DFT results

Task: estimate the r2SCAN meta-GGA result for the (001) surface of ZrTaN (P4/nmm).
Answer: E_surf 1.42 J/m^2

Q: What does r2SCAN meta-GGA give for CdAl10O16 (#160)?
A: The magnetic moment per atom is 0.00 μ_B/atom.

Q: What does r2SCAN meta-GGA give for gamma′-Pt3Al?
A: The B0 is 248 GPa.

Task: estimate the r2SCAN meta-GGA result for the (111) surface of ThRu2B2 (Fddd) (remark: on (111), O next to Th, H to Ru and Th).
Answer: r2SCAN activation energy for dissociation of adsorbed H2O 0.26 eV and H2O dissociation TS energy (r2SCAN) -0.863 eV

Q: What does HSE06 hybrid DFT give for Na24Er7InBr48 (#2) (remark: 4f levels left out)?
A: The calculated VBM–CBM gap is 4.20 eV.

Task: estimate the r2SCAN meta-GGA result for the (10-10) facet of Er5Ge3C (#193).
Answer: E_surf 1.40 J/m^2

Task: estimate the HSE06 hybrid DFT result for PbSn3O5 (P21).
Answer: calculated VBM–CBM gap 0.24 eV

Task: estimate the HSE06 hybrid DFT result for β-Ga2O3.
Answer: HSE06 Fermi surface complexity factor for electrons 1, effective mass m* of electrons along the axis of smallest mass from the HSE06 hybrid functional 0.27 mₑ, maximum eigenvalue of the electron effective mass tensor at the HSE06 level 0.28 mₑ, assured Fermi surface complexity factor for electrons from HSE06 1, assured conduction-band density of states effective mass at the HSE06 level 0.27 mₑ and HSE06 minimum same-k energy spacing from the lowest conduction band to the next near the conduction band minimum (up to 5 eV) 3.40 eV

Experiment gives CaSO4 (anhydrite, Cmcm) an electronic permittivity of 2.5 (polycrystal, at optical frequencies).
Task: estimate the r2SCAN meta-GGA result for monazite-type CaSO4.
Answer: high-frequency dielectric constant ε∞ (r2SCAN) 2.72

Task: estimate the a learned potential, on slabs that it relaxed and DFT didn't result for kutnahorite (CaMn(CO3)2) (face: (1 0 0)).
Answer: area-weighted surface energy of the Wulff shape (MLIP-relaxed slabs, no DFT relaxation) 0.64 J/m^2, relative area of the predominant {hkl} family on the equilibrium crystal shape (ECS), from MLIP-optimized slabs without DFT reoptimization 78 %, flatness of the Wulff construction from slabs optimized with a machine-learned interatomic potential and not with DFT 1.31, elongation of the Wulff polyhedron based on surface slabs relaxed by a machine-learned force field instead of DFT 1, Wulff shape sphericity (MLIP-relaxed slabs, no DFT relaxation) 0.86 and relative area of the {100} form in the equilibrium morphology (slabs optimised with a machine-learning force field, not by DFT) 0.00 %

Q: What does r2SCAN+rVV10, against HSE06's band edges give for the point defect Ca_In in CdInPSe (#160)?
A: The acceptor ionisation energy (EA − EV) is 0.28 eV and the trap depth of the deepest defect level, relative to the nearest band edge is 0.28 eV.

Task: estimate the r2SCAN+rVV10 result for cubic perovskite SrSiO3.
Answer: calculated VBM–CBM gap 3.87 eV

Task: estimate the r2SCAN meta-GGA result for Na2AgAs2 (#12).
Answer: volume 21.9 Å³/atom

Q: What does r2SCAN meta-GGA give for interstitial Cu in Ti8ON3 (C2/m)?
A: The volume occupied by a single inserted Cu atom is 11.7 Å3 and the change in total magnetization of the cell upon insertion of one Cu atom is 0.00 μ_B.

Q: What does r2SCAN+rVV10 give for CuHg7Cd24Se32 (P-43m)?
A: The magnetic moment per atom is 0.00 μ_B/atom.

Q: What does HSE06 hybrid DFT give for Sr2GeTe2S2 (#11)?
A: The calculated VBM–CBM gap is 1.07 eV.

Q: What does r2SCAN meta-GGA give for Fe2Zn5 (#12)?
A: The largest atom-resolved magnetic moment is 2.78 μ_B, the μ0M is 0.00 T, the Fermi-level spin polarization magnitude is 0.00 % and the FM stabilisation energy against the most favourable competing order is -22 meV per magnetic atom.

Q: What does r2SCAN meta-GGA give for the (10-1) facet of KHg (#2)?
A: The E_vac − EF is 1.91 eV.

Q: What does r2SCAN+rVV10 give for Cs8K8Pb15PdCl48 (#1)?
A: The volume is 32.5 Å³/atom.

Q: What does r2SCAN+rVV10 give for Y3AlO6 (#36)?
A: The B0 is 157 GPa.

Task: estimate the r2SCAN meta-GGA result for SrRh6B4 (#191).
Answer: ΔEf -0.47 eV/atom

Task: estimate the r2SCAN meta-GGA result for the (211) facet of YPd2Cu2Ag (#44).
Answer: E_surf 1.54 J/m^2

Task: estimate the the study of a defect (r2SCAN, against HSE06's band edges) result for Mn on Si's site in 4H-SiC (P63mc).
Answer: E_f(defect) at EF = (EV + EC)/2 for the most favorable chemical potentials 2.57 eV and defect formation energy at mid-gap on the lowest-energy site under the most favorable growth conditions 2.56 eV

Q: What does r2SCAN meta-GGA give for CdAl2 (#164)?
A: The ΔEf is 0.12 eV/atom.

Q: What does r2SCAN+rVV10 give for tetragonal YC2 (I4/mmm)?
A: The magnetic moment per atom is 0.00 μ_B/atom.

Task: estimate the r2SCAN meta-GGA result for Zr9C2N4 (P-3c1).
Answer: ΔEf -1.29 eV/atom

Task: estimate the HSE06 hybrid DFT result for BaC4O4 (I4/mcm).
Answer: magnetic moment per atom 0.00 μ_B/atom

Q: What does derived from a search for surface states (r2SCAN) give for Cd7P10 (#43)?
A: The semilocal Eg(surface)/Eg(bulk) is 97 %.

Task: estimate the r2SCAN+rVV10 result for CsNa3Au (#166).
Answer: ΔEf -0.08 eV/atom

Q: What does r2SCAN meta-GGA give for the (130) facet of Hf3Pd3Al2 (#63)?
A: The E_surf is 1.70 J/m^2.

Q: What does r2SCAN meta-GGA give for Sc16Co24NiIr7 (#12)?
A: The calculated VBM–CBM gap is 0.00 eV.

Q: What does r2SCAN meta-GGA give for a neutral O vacancy in GaRuO4 (P21/c) (O-rich)?
A: The defect formation enthalpy ΔHf is 2.20 eV.